Computed values

compound, functional, result
Bi(0001) (R3̄m) on top of SiC₂N₄(111) (Pn3̄m), r2SCAN+rVV10, shortest distance across the interface 2.38 angstrom
"BaMg₂Bi₂(0001) (P3̄m1) on top of SiO₂(101̄1) (P3₂21), coincidence cell 3", r2SCAN+rVV10, shortest distance across the interface 1.83 angstrom
Pnma NiSi(001) on Pnma BaCl2(100), r2SCAN+rVV10, shortest distance across the interface 2.30 angstrom; interfacial dipole energy 0.584 eV
AuSn(0001) (P6₃/mmc) on top of YOF(0001) (R3̄m), r2SCAN+rVV10, shortest distance across the interface 3.04 angstrom; interfacial dipole energy 0.294 eV
P6/mmm YSi2(10-10) on Fddd Sc2Te3(001), r2SCAN+rVV10, shortest distance across the interface 2.79 angstrom; interfacial dipole energy -0.224 eV
Mo₂C(101) (Pbcn) on top of CaAgP(0001) (P6̄2m), r2SCAN+rVV10, shortest distance across the interface 2.31 angstrom; interfacial dipole energy 2.09 eV
NbAu₂(112̄0) (P6/mmm) on top of AgIn₅Se₈(001) (P4̄2m), r2SCAN+rVV10, shortest distance across the interface 2.51 angstrom; interfacial dipole energy -0.158 eV
TiSi(110) (Pnma) on top of LuNiSb(110) (F4̄3m), r2SCAN+rVV10, shortest distance across the interface 2.36 angstrom; interfacial dipole energy 0.382 eV
Ho₂O₃(100) (Ia3̄) on top of Cu₂ZnSnS₄(100) (I4̄), r2SCAN+rVV10, shortest distance across the interface 1.83 angstrom
"P63/mmc Hf(10-11) on P21/c Ba2TiO4(010), fit 3", r2SCAN+rVV10, shortest distance across the interface 2.05 angstrom; interfacial dipole energy 2.61 eV
Pm-3m ZrRu(110) on R-3 CaSnO3(10-14), r2SCAN+rVV10, shortest distance across the interface 2.11 angstrom; interfacial dipole energy 0.969 eV
"Ir(110) (Fm3̄m) on top of InGaP₂(112) (P4̄m2) [zincblende (110)], coincidence cell 3", r2SCAN+rVV10, shortest distance across the interface 2.27 angstrom; interfacial dipole energy 0.0690 eV
"Fm-3m Au(100) on C2/m AlNbO4(001), fit 2", r2SCAN+rVV10, shortest distance across the interface 2.69 angstrom; interfacial dipole energy 0.668 eV
MgPd(111) (Pm3̄m) on top of SrUO₄(011̄2) (R3̄m), r2SCAN+rVV10, shortest distance across the interface 1.94 angstrom; interfacial dipole energy -0.630 eV
ScSe(100) (Fm3̄m) on top of La₂TiO₅(100) (Pnma), r2SCAN+rVV10, shortest distance across the interface 1.96 angstrom; interfacial dipole energy 1.19 eV
WP₂(111) (Cmc2₁) on top of BaMg₂P₂(0001) (P3̄m1), r2SCAN+rVV10, shortest distance across the interface 2.24 angstrom; interfacial dipole energy 1.41 eV
PrCd(100) (Pm3̄m) on top of WO₃(001) (P4/nmm), r2SCAN+rVV10, shortest distance across the interface 2.42 angstrom; interfacial dipole energy -2.86 eV
TiRe(100) (Pm3̄m) on top of PbPo(100) (Fm3̄m), r2SCAN+rVV10, shortest distance across the interface 2.75 angstrom; interfacial dipole energy 0.914 eV
ZrMo₂(111) (Fd3̄m) on top of Sb₂Te₂Se(0001) (R3̄m), r2SCAN+rVV10, shortest distance across the interface 2.73 angstrom; interfacial dipole energy 0.201 eV
"Fm-3m Au(100) on F-43m NbRuSb(100), fit 3", r2SCAN+rVV10, shortest distance across the interface 2.62 angstrom; interfacial dipole energy 1.31 eV
Pm-3m NiAl(110) on Pca21 HfO2(110), r2SCAN+rVV10, shortest distance across the interface 1.81 angstrom; interfacial dipole energy 1.62 eV
Fm-3m ZrB12(110) on R-3 BiI3(01-12), r2SCAN+rVV10, shortest distance across the interface 2.26 angstrom; interfacial dipole energy -0.804 eV
Mg(0001) (P6₃/mmc) on top of Ta₅B₆(010) (Cmmm), r2SCAN+rVV10, shortest distance across the interface 2.26 angstrom
Li(110) (Im3̄m) on top of CuGaTe₂(110) (I4̄2d), r2SCAN+rVV10, shortest distance across the interface 2.42 angstrom; interfacial dipole energy -0.840 eV